Calculated properties

At the DFT-HSE06 level, TaNbWMo3 in Pm (on the lattice of TaNbWRu3) shows a density of states within about 0.2 eV of the Fermi energy of 0.402 states/eV per atom.

According to rev-vdW-DF2, In4Rh3 in R-3m has a density of states within about 0.2 eV of the Fermi energy of 0.509 states/eV per atom.

At the DFT-HSE06 level, Ru7Ti in Fm-3m (remark: doubtful) shows a density of states within about 0.2 eV of the Fermi energy of 0.988 states/eV per atom.

At the DFT-HSE06 level, Cu3Ni in Pmmm shows a density of states within about 0.2 eV of the Fermi energy of 0.294 states/eV per atom and an average Fermi velocity of 7.589 10⁵ m/s.

According to DFT-PBEsol, BaSrAg4Ge2Si2 in Amm2 has a density of states within about 0.2 eV of the Fermi energy of 0.344 states/eV per atom.

According to DFT (LDA), Hf2NbC3 in P-3m1 (+1.6% uniaxial strain along [0001]) has a density of states within about 0.2 eV of the Fermi energy of 0.268 states/eV per atom, an elastic strain energy of 4.346 meV per atom and a uniaxial stress (tension positive) of 7.277 GPa.

According to DFT-PBEsol, RhB in P6_3/mmc has a density of states within about 0.2 eV of the Fermi energy of 0.132 states/eV per atom.

According to DFT-HSE06, Mo3Nb in Cmcm (on the lattice of Ta3Nb) has a density of states within about 0.2 eV of the Fermi energy of 0.484 states/eV per atom.

At the AM05 level, Y3CdC in Pm-3m (remark: doubtful: the average over energy may be far from the value at the Fermi level itself, and can even change the other way) shows a density of states within about 0.2 eV of the Fermi energy of 1.385 states/eV per atom.

At the DFT-PBEsol level, CaPd2GeSi in I4mm shows a density of states within about 0.2 eV of the Fermi energy of 0.519 states/eV per atom, a shear modulus (VRH average) of 36.29 GPa, a VRH Young's modulus of 97.85 GPa, a stiffness matrix element C11 of 153.9 GPa, a stiffness matrix element C12 of 62.10 GPa and a stiffness matrix element C13 of 93.85 GPa.

According to r2SCAN-L, PtRhRuW in Pmmm has a density of states within about 0.2 eV of the Fermi energy of 0.835 states/eV per atom and an average Fermi velocity of 3.558 10⁵ m/s.

According to DFT-r2SCAN, GaMg in P-6m2 has a density of states within about 0.2 eV of the Fermi energy of 0.345 states/eV per atom, an average Fermi velocity of 12.75 10⁵ m/s, a polarization-averaged intraband plasma energy of 9.571 eV, a Drude plasma frequency for light polarized in the basal plane of 10.03 eV, a Drude plasma energy ħω_p along the c axis of 8.584 eV and a directionally averaged resistivity–mean free path product of 7.828 10⁻¹⁶ Ω m².

At the DFT (LDA) level, Cu3Se2 in R32 (fixed Pd3Se2 cell) shows a density of states within about 0.2 eV of the Fermi energy of 1.008 states/eV per atom.

According to AM05, Pt3Pd in I4/mmm (+1.5% biaxial strain in the (001) plane) has a density of states within about 0.2 eV of the Fermi energy of 1.762 states/eV per atom, an average Fermi velocity of 3.077 10⁵ m/s, an elastic strain energy of 4.114 meV per atom and an average in-plane stress (σxx + σyy)/2 (tensile > 0) of 2.924 GPa.

At the DFT-r2SCAN level, InCu2Ta in Fm-3m shows a density of states within about 0.2 eV of the Fermi energy of 0.437 states/eV per atom and an average Fermi velocity of 4.032 10⁵ m/s.

According to LDA+SOC, NiTa3 in P4/mmm (remark: doubtful) has a density of states within about 0.2 eV of the Fermi energy of 0.990 states/eV per atom and an average Fermi velocity of 2.819 10⁵ m/s.

At the DFT-HSE06 level, AlRhPt2 in P4/mmm shows a density of states within about 0.2 eV of the Fermi energy of 0.432 states/eV per atom and an average Fermi velocity of 6.710 10⁵ m/s.

At the DFT-r2SCAN level, AuIr2ScB2 in Cmmm shows a density of states within about 0.2 eV of the Fermi energy of 0.371 states/eV per atom.

According to MS-PBEl, Fe4Sn3 in I4/mmm has a density of states within about 0.2 eV of the Fermi energy of 0.565 states/eV per atom, a spin polarisation near the Fermi level of -36.04 % and a largest on-site spin moment of 2.626 μ_B.

According to vdW-DF3-opt1, PdRhO2 in R-3m has a density of states within about 0.2 eV of the Fermi energy of 0.167 states/eV per atom and an average Fermi velocity of 5.264 10⁵ m/s.

At the DFT-HSE06 level, Al2RuCu in Fm-3m shows a density of states within about 0.2 eV of the Fermi energy of 0.321 states/eV per atom, an average Fermi velocity of 8.493 10⁵ m/s, a shear modulus (VRH average) of 56.75 GPa, a VRH Young's modulus of 153.4 GPa, a stiffness matrix element C11 of 198.1 GPa and a stiffness matrix element C12 of 159.7 GPa.

According to r2SCAN+rVV10, Ga2Ti2La in I4/mmm (fixed LaSc2Ga2 cell) has a density of states within about 0.2 eV of the Fermi energy of 0.883 states/eV per atom, a spin polarisation near the Fermi level of 11.73 % and a largest on-site spin moment of 1.008 μ_B.

At the AM05 level, IrRuSc2 in P4/mmm (remark: doubtful) shows a density of states within about 0.2 eV of the Fermi energy of 0.471 states/eV per atom and an average Fermi velocity of 6.034 10⁵ m/s.

At the PBEsol+SOC level, VBa2O4 in I4/mmm (biaxial ε∥ = +3%, (100) plane) shows a density of states within about 0.2 eV of the Fermi energy of 0.552 states/eV per atom, a largest on-site spin moment of 0.726 μ_B and a maximum absolute m_orb over all atomic sites of 0.044 μ_B.

According to DFT-r2SCAN, In3B2NP4 in R3m has a density of states within about 0.2 eV of the Fermi energy of 0.058 states/eV per atom.

According to SCAN+rVV10, Ta4GeSi in I422 (on the lattice of Hf4GeSi) has a density of states within about 0.2 eV of the Fermi energy of 0.587 states/eV per atom.

At the WC level, Cu3GeN in Pm-3m shows a density of states within about 0.2 eV of the Fermi energy of 0.431 states/eV per atom.

At the v2-sregTM level, VO2(R) ((110) plane strained biaxially by +1.5%, remaining dimensions unchanged) shows a density of states within about 0.2 eV of the Fermi energy of 0.507 states/eV per atom, a spin polarisation near the Fermi level of 99.98 % and a largest on-site spin moment of 1.095 μ_B.

At the DFT (LDA) level, Ta3W2Ti in P3m1 shows a density of states within about 0.2 eV of the Fermi energy of 1.054 states/eV per atom.

At the DFT (LDA) level, NbHfC in R3m (fixed TiNbC cell) shows a density of states within about 0.2 eV of the Fermi energy of 0.616 states/eV per atom and an average Fermi velocity of 4.065 10⁵ m/s.

According to DFT-PBEsol, AuVNb2 in Ama2 has a density of states within about 0.2 eV of the Fermi energy of 1.231 states/eV per atom, a spin polarisation near the Fermi level of 19.41 % and a largest on-site spin moment of 0.723 μ_B.

According to AM05, Mo2TiTaP4 in Amm2 has a density of states within about 0.2 eV of the Fermi energy of 0.353 states/eV per atom.